With HSE06//r2SCAN+rVV10, we obtain for the reaction O(surface) + H2S(g) → S(surface) + H2O(g) on initially bare surface of amorphous HfO$_2$ with sulfur replacing 0.8 oxygen atoms per square nanometer (1.20 nm² supercell) (remark: not checked against measurements; one patch of a glass that a learned potential made) a coverage-averaged reaction energy, 0 → this coverage of -0.45 eV.

With RPBE//r2SCAN+rVV10, we obtain for the reaction O-H* + Hf(NEtMe)4 → O-Hf(NEtMe)3* + HNEtMe (first ligand exchange) on hexagonal wurtzite ZnO(0001) surface hydroxylated with 5.6 bridge-bonded OH per nm² (1.08 nm² supercell) (remark: r2SCAN+rVV10 missed its lab check on barriers; other bonds change too; the polar slab has an unscreened field) a ΔE‡_overall, largest rise from any state to a subsequent one, desorption step included of 0.55 eV.